Calculated properties

Calculations on hexagonal PdTe with DFT-LDA yield a D(E) averaged from about 0.2 eV below to about 0.2 eV above E_F of 0.524 states/eV per atom and an avg. Fermi velocity v_F of 5.730 10⁵ m/s. Calculations on tetragonal Pt5AlSn (No. 123) with DFT-LDA yield a D(E) averaged from about 0.2 eV below to about 0.2 eV above E_F of 0.439 states/eV per atom. Calculations on orthorhombic Mn2RhB2 (No. 65) with r²SCAN yield a D(E) averaged from about 0.2 eV below to about 0.2 eV above E_F of 0.370 states/eV per atom, a spin polarisation near the Fermi level of 23.78 % and a largest local magnetic moment (spin contribution) of 3.098 μ_B. Calculations on Hf3CO2 (I4/mmm) (on the lattice of Hf3CN2) with rSCAN yield a D(E) averaged from about 0.2 eV below to about 0.2 eV above E_F of 0.330 states/eV per atom. Calculations on cubic Cs2NaCdF6 (No. 225) (+1.2% biaxial strain in the (001) plane) with r²SCAN yield a D(E) averaged from about 0.2 eV below to about 0.2 eV above E_F of 0.869 states/eV per atom, a ΔE vs. the undeformed cell of 1.107 meV/atom and a mean biaxial stress (tension positive) of 0.813 GPa. Calculations on Ti3Sn (Pmmn) with r²SCAN+D3(BJ)+SOC yield a D(E) averaged from about 0.2 eV below to about 0.2 eV above E_F of 1.006 states/eV per atom. With HSE, we obtain for cubic Ti3ZnC (No. 221) a D(E) averaged from about 0.2 eV below to about 0.2 eV above E_F of 0.426 states/eV per atom, an arithmetic mean of the Voigt and Reuss shear moduli of 126.3 GPa, a VRH-averaged elastic modulus E of 302.3 GPa, an elastic stiffness coefficient c11 of 380.0 GPa, an elastic stiffness coefficient c12 of 59.70 GPa and an elastic stiffness coefficient c44 of 107.6 GPa. With vdW-DF2, we obtain for tetragonal TiAg5 (No. 123) (on the lattice of ZrAg5) a D(E) averaged from about 0.2 eV below to about 0.2 eV above E_F of 0.605 states/eV per atom, a spin polarisation near the Fermi level of 10.73 % and a largest local magnetic moment (spin contribution) of 0.866 μ_B. With r²SCAN, we obtain for hexagonal Sc2PBi (No. 194) (at 0.5 GPa) a D(E) averaged from about 0.2 eV below to about 0.2 eV above E_F of 0.433 states/eV per atom. With HSE, we obtain for Pb2Ge3C (Imm2) a D(E) averaged from about 0.2 eV below to about 0.2 eV above E_F of 0.262 states/eV per atom. Calculations on C54 TiGe2 (-1% biaxial strain in the (100) plane) with HSE yield a D(E) averaged from about 0.2 eV below to about 0.2 eV above E_F of 0.261 states/eV per atom, a ΔE vs. the undeformed cell of 3.127 meV/atom and a mean biaxial stress (tension positive) of -3.416 GPa. Calculations on tetragonal Pd2NiAl3 (No. 123) with HSE yield a D(E) averaged from about 0.2 eV below to about 0.2 eV above E_F of 0.275 states/eV per atom. With r²SCAN, we obtain for AgCuGa4 (P4/mmm) a D(E) averaged from about 0.2 eV below to about 0.2 eV above E_F of 0.269 states/eV per atom. Calculations on cubic ScZrRuFe (No. 216) with HSE yield a D(E) averaged from about 0.2 eV below to about 0.2 eV above E_F of 0.391 states/eV per atom and an avg. Fermi velocity v_F of 7.098 10⁵ m/s. Calculations on orthorhombic W5Au (No. 65) with MS-PBEl yield a D(E) averaged from about 0.2 eV below to about 0.2 eV above E_F of 0.535 states/eV per atom. With r²SCAN, we obtain for CoPtCu (P4/nmm) a D(E) averaged from about 0.2 eV below to about 0.2 eV above E_F of 0.568 states/eV per atom, a spin polarisation near the Fermi level of -45.80 % and a largest local magnetic moment (spin contribution) of 2.089 μ_B.